DFT results

1. tetragonal NaAgInGaTe₄ (space group #82): PBEsol bulk modulus 36 GPa
2. orthorhombic LaPdSn₂(001) slab (space group #63), 6.9-Å-thick slab: r2SCAN density of states within about 0.2 eV of the Fermi level 0.834 states/eV per atom
3. ZnGa2O4 (space group Imma), neutral Zn vacancy, 28-atom cell: TASK net spin moment of the cell 1.999 μB, largest spin moment on one atom 0.240 μB
4. trigonal Mg₃NiIn₃Ge₂ (space group #157), neutral germanium-on-magnesium antisite (Ge_Mg), 27-atom host supercell: GAM density of states within about 0.4 eV of the Fermi level 0.365 states/eV per atom
5. orthorhombic Y₂InN(001) slab (space group #63), 12.0-Å-thick slab: HISS density of states within about 0.2 eV of the Fermi level 0.458 states/eV per atom
6. orthorhombic SrCuO₂, nitrogen-on-oxygen substitution (N_O) (3-fold site), site fraction 1/16: r2SCAN substitution energy 3.45 eV
7. cubic Y₂V₂O₇ (space group #227), germanium-on-vanadium substitution (Ge_V), site fraction 1/8: r2SCAN lattice constant a 9.987 Å, mean distance from the doped site to its 6 nearest neighbours 1.906 Å, change in volume per atom -0.271 %
8. monoclinic Nb₅CrCN₅ (space group #6): optB88-vdW (remark: not the ground state) density of states within about 0.4 eV of the Fermi level 0.424 states/eV per atom, spin polarisation near the Fermi level 6.22 %, largest spin moment on one atom 2.779 μB
9. tetragonal Hf₂ZrAgN (space group #123), neutral boron at an interstitial site (Bᵢ), vs. pure elements, 30 atoms/cell: vdW-DF2 (remark: doubtful: it includes the strain energy of another functional's geometry) defect formation energy 0.34 eV
10. CaMn3V4O12 (space group Im-3), Se substituting for O, 1 in 24: r2SCAN substitution energy 5.66 eV
11. RbLuO2 (space group P63/mmc), (11-20) surface, 6.8 Å film: r2SCAN+D3(BJ) electron affinity 0.83 eV
12. W3VS7Te (space group P3m1), neutral W vacancy (site 3 of 3), 36-atom cell: r2SCAN+D3(BJ) density of states within about 0.4 eV of the Fermi level 0.162 states/eV per atom, spin polarisation near the Fermi level -32.87 %, net spin moment of the cell 2.998 μB, largest spin moment on one atom 0.898 μB
13. cubic LaMnAl₃ (space group #221), neutral nitrogen at an interstitial site (Nᵢ), 40-atom host supercell: r2SCAN largest shift of a host atom 0.283 Å
14. Mg2SeI2, Sb substituting for Se in a sheet, 1 in 7: MACE-MPA-0 (machine-learned potential) substitution energy 2.33 eV
15. tetragonal Rh₄Ag₅ (space group #139): PBEsol density of states within about 0.4 eV of the Fermi level 1.225 states/eV per atom
16. tetragonal WCoGe₂Si₂ (space group #123): HSE06 elastic constant C33 403.7 GPa, elastic constant C44 93.31 GPa, Poisson's ratio (Hill average) 0.249
17. Ti5Ru4Al (space group P4/mmm), (110) surface, 4.3 Å film: PBEsol density of states within about 0.2 eV of the Fermi level 0.817 states/eV per atom
18. TiIrAu, (100) surface slab, approximately 13 Å thick, indexed in the ordered unit cell, with Cu on the outermost Au sites: r2SCAN density of states within about 0.2 eV of the Fermi level 0.738 states/eV per atom
19. rhombohedral ordered Ga₀.₇₅Al₀.₂₅P₀.₅Sb₀.₅ (space group #160), germanium-on-gallium substitution (Ge_Ga) (site 1 of 3), site fraction 1/12: SOGGA (remark: doubtful: it includes the strain energy of another functional's geometry) substitution energy 1.03 eV
20. orthorhombic Ba₂SiS₄ (barium thiosilicate) (space group #40): PET-OMat-S (machine-learned potential) energy of formation -1.58 eV per atom
21. orthorhombic Fe₃Ni₅ (space group #65): MEAM (force field) volume 11.4 Å³ per atom
22. monoclinic ordered Ba₀.₅Sr₀.₂₅Ca₀.₂₅S (space group #10), chlorine-on-sulfur substitution (Cl_S) (next to 3 Ba, 1 Ca and 2 Sr), site fraction 1/16: r2SCAN lattice constant a 7.513 Å, lattice constant b 4.327 Å, lattice constant c 7.559 Å, mean distance from the doped site to its 6 nearest neighbours 3.172 Å, change in volume per atom -0.430 %
23. orthorhombic ordered Mg₀.₂Zn₀.₈Se₀.₈Te₀.₂ (space group #44): SG4 computed band gap 1.05 eV
24. half-Heusler NbCoGe(110) slab, 6.0-Å-thick slab: r2SCAN work function 4.31 eV
25. monoclinic Ag₂ZnSi₂ (space group #12): optB88-vdW density of states within about 0.4 eV of the Fermi level 0.328 states/eV per atom
26. monoclinic Li₂ThTl₂S₄ (space group #12), neutral native thallium interstitial (Tlᵢ), vs. pure elements, 36 atoms/cell: r2SCAN defect formation energy 1.62 eV
27. monoclinic HfSn₃S₇Se (space group #8), antimony-on-sulfur substitution (Sb_S) (site 5 of 7), site fraction 1/14: r2SCAN+D3(BJ) substitution energy 2.35 eV
28. orthorhombic CaLa₅Au₆ (space group #71): PBEsol (remark: without LO-TO splitting) top optical phonon 161 cm⁻¹
29. tetragonal Au₃Ag₂(110) slab (space group #139), 6.1-Å-thick slab: r2SCAN+SOC (remark: doubtful: it includes the strain energy of another functional's geometry) surface energy 1.10 J/m²
30. tetragonal Mg₂LaPt₂(100) slab (space group #139), 8.1-Å-thick slab: N12 (remark: doubtful) density of states within about 0.2 eV of the Fermi level 0.472 states/eV per atom
31. orthorhombic NbTi₅Si₆ (space group #71), germanium-on-silicon substitution (Ge_Si) (site 1 of 3), site fraction 1/12: HSE06 density of states within about 0.4 eV of the Fermi level 0.415 states/eV per atom
32. SrCaPd6Ga (space group Cm): LDA (remark: doubtful: it includes the strain energy of another functional's geometry) energy of mixing from Ca2Pd6Ga and Sr2Pd6Ga in the C2/m structure 3.749 meV/atom